formula, system, theory, remark, Si–O bond length [Å], Si–C bond length [Å], d(Si–F_ads) [Å]
TMS-functionalized α-cristobalite SiO₂(101) with 2.4 O-TMS and 2.4 OH per nm², "surface Si atom (bonded to O and 2 C, and to F of the adsorbate; 1.4 Å below the adsorbate-free surface's top heavy atom) beside reacted SF4 (split into CH3F3S (with CH3 from the slab, with no bond to the surface) and F (on Si)), coverage 0.61 per nm²", r2SCAN+rVV10, one of several forms of this termination; other products may be lower, 1.65, 1.84, 1.61